[Stillinger-Weber (force field)] STe4Zn5 (Imm2): bulk modulus K = 69 GPa
[PBEsol] P2YZr (R-3m), neutral zirconium interstitial (Zr_i), 28-atom cell: electronic density of states near the Fermi level (within about 0.4 eV) = 0.387 states/eV per atom
[r2SCAN+D3(BJ)-ATM] HfO7Si2V (C2): calculated largest gap near E_F = 1.884 eV, calculated gap between the highest occupied and lowest unoccupied levels = 1.884 eV
[PBEsol] MnNi2Zn (I4/mmm): formation energy per atom = -0.1 eV/atom
[PBEsol] Mo5Se8Te2, neutral tellurium vacancy defect (VTe) (site 2 of 2) in a sheet, 30-atom cell (remark: doubtful): electron affinity = 4.3 eV
[r2SCAN] (11-20)-oriented NiAs-type IrSb surface, 8.0 Å film: work function = 5.0 eV
[PBEsol] Nb4WMo5 (P4/mmm), neutral Nb-on-W antisite, 40-atom cell: electronic density of states near the Fermi level (within about 0.4 eV) = 0.611 states/eV per atom
[HISS] Se4TiZr (P2/m), gallium-for-titanium substitution (GaTi), 1 in 4: electronic density of states near the Fermi level (within about 0.4 eV) = 0.208 states/eV per atom
[r2SCAN] HgI4SnTl2 (C2/m), neutral tin-on-iodine antisite (SnI) (4-fold site), 24-atom cell (remark: doubtful: the moment doesn't fit the electron count, so bands are partly filled on this k-mesh): calculated largest gap near E_F = 0.678 eV, calculated gap between the highest occupied and lowest unoccupied levels = 0.000 eV
[r2SCAN] AlB2-type B2Y, niobium-for-yttrium substitution (NbY), 1 in 18: ΔE_sub = -0.5 eV
[r2SCAN+rVV10] CaO4V2 (I4_1/amd): calculated largest gap near E_F = 0.343 eV, calculated gap between the highest occupied and lowest unoccupied levels = 0.343 eV [measured: CaO4V2 (calcium ferrite type, Pnma): optical gap = 0.07 eV (polycrystal, optical conductivity)]
[MACE-MPA-0 (machine-learned potential)] In5N2PAs2 (Imm2), neutral In vacancy (next to 3 N), 30-atom cell, from the pure elements: defect formation energy = 2.6 eV
[rVV10] NbSb13Te21 (R3): largest local spin magnetic moment μ_spin = 1.294 μ_B
[r2SCAN] (001)-oriented IrK2O4 surface (C2/m), 5.8 Å film: ionisation energy = 3.1 eV
[HSE06] (100)-oriented Ag3Al4Zn4 surface (P-1), 14.1 Å film: electronic density of states near the Fermi level (within about 0.2 eV) = 0.248 states/eV per atom
[rev-vdW-DF2] YNiGa (Pnma): electronic density of states near the Fermi level (within about 0.4 eV) = 0.708 states/eV per atom